DFT results

* Sm7Hg6Si2 (No. 65): r²SCAN density 9.99 g/cm³, energy above competing phases 28 meV/atom, states at Fermi level 0.86 per eV per atom
* KRu2P2 (No. 139): r²SCAN+rVV10 density 5.12 g/cm³, energy above competing phases -68 meV/atom, cohesive energy 4.99 eV/atom, states at Fermi level 0.43 per eV per atom
* BaI2·2H2O (C2/c): r²SCAN+rVV10 density 4.31 g/cm³, cohesive energy 3.69 eV/atom; vs measured: density 4.205 g/cm³
* CaO (F-43m): r²SCAN density 2.63 g/cm³, cohesive energy 5.43 eV/atom; vs measured: CaO (Fm-3m): cohesive energy 1062 kJ/mol (standard enthalpy of atomisation); CaO (lime, cubic, Fm-3m): density 3.3 g/cm³
* Sc3B3C7 (No. 6): PBE density 3.57 g/cm³, energy above competing phases 75 meV/atom, cohesive energy 6.97 eV/atom, states at Fermi level 0.19 per eV per atom
* Th2AlAs (No. 63): r²SCAN density 8.57 g/cm³, energy above competing phases 44 meV/atom, cohesive energy 5.53 eV/atom, states at Fermi level 0.67 per eV per atom
* Cs2NaYCl6 (Fm-3m): r²SCAN+rVV10 density 3.25 g/cm³, energy above competing phases -30 meV/atom, cohesive energy 4.03 eV/atom
* MnPdAu (No. 107): r²SCAN density 12.49 g/cm³, cohesive energy 3.96 eV/atom, states at Fermi level 0.308 per eV per atom
* Eu2MgPd2 (No. 71): PBE density 7.40 g/cm³, energy above competing phases -1 meV/atom, cohesive energy 3.22 eV/atom, states at Fermi level 0.83 per eV per atom
* potassium hexafluoroprotactinate(V) (KPaF6) (No. 146): r²SCAN density 3.97 g/cm³, cohesive energy 5.40 eV/atom
* LaTiOsO6 (No. 216): r²SCAN density 6.86 g/cm³, cohesive energy 6.33 eV/atom, states at Fermi level 0.101 per eV per atom
* cubic perovskite strontium ferrate(IV) (No. 221): r²SCAN density 5.66 g/cm³, energy above competing phases -27 meV/atom, cohesive energy 5.28 eV/atom, states at Fermi level 0.17 per eV per atom; vs measured: density 5.488 g/cm³ (perovskite, from unit-cell volume)
* LaOF (P4/nmm): r²SCAN density 5.97 g/cm³, energy above competing phases 33 meV/atom, cohesive energy 6.68 eV/atom; vs measured: LaOF (phase not stated): density 6.02 g/cm³
* CsAlGe2S6 (No. 1): PBE density 3.09 g/cm³, energy above competing phases -22 meV/atom, cohesive energy 3.76 eV/atom
* V8O9 (No. 2): r²SCAN+U density 5.26 g/cm³
* Zr6Sb2As (P-62m): r²SCAN density 7.34 g/cm³, energy above competing phases 4 meV/atom, cohesive energy 5.52 eV/atom, states at Fermi level 0.99 per eV per atom
* Y4Ag4O9 (No. 8): r²SCAN density 5.87 g/cm³
* Cs2AuCrCl6 (No. 139): r²SCAN+U density 4.29 g/cm³, energy above competing phases 93 meV/atom
* CuVS2 (No. 157): r²SCAN density 4.55 g/cm³, energy above competing phases 99 meV/atom, cohesive energy 4.45 eV/atom
* Li2Sr2C6Se3 (P-3m1): r²SCAN+rVV10 density 3.53 g/cm³, energy above competing phases 64 meV/atom, cohesive energy 5.73 eV/atom, states at Fermi level 0.00 per eV per atom
* LiCuFe2Te2S2 (P2221): r²SCAN density 4.60 g/cm³, cohesive energy 3.64 eV/atom
* ordered CoSn0.5Ge0.5Te (No. 4): PBE density 7.95 g/cm³, energy above competing phases 48 meV/atom, cohesive energy 3.81 eV/atom
* Cd3P2 (Pn-3m): r²SCAN+rVV10 density 5.65 g/cm³, energy above competing phases 198 meV/atom, cohesive energy 2.14 eV/atom, states at Fermi level 0.03 per eV per atom; vs measured: Cd3P2 (P42/nmc): density 5.6 g/cm³ (300 K, X-ray)
* CaNi2Pb (No. 99): r²SCAN density 7.61 g/cm³, energy above competing phases 135 meV/atom, cohesive energy 3.75 eV/atom, states at Fermi level 0.58 per eV per atom